DFT results

| formula | symmetry | case | functional | result |
|---|---|---|---|---|
| Be7Cu4Mo | P3m1, trigonal | - | r²SCAN | mean atomic volume 10 Å^3/atom |
| AlMgS4 | P-1, triclinic | - | r²SCAN | ΔE_f -0.9 eV/atom |
| RhAgRb2I6 | P-3m1, trigonal | spin-paired calculation | r2SCAN+rVV10 | mean atomic volume 38 Å^3/atom |
| Ba3SnTa2O9 | P63/m | - | r2SCAN+rVV10 | mean atomic volume 16 Å^3/atom |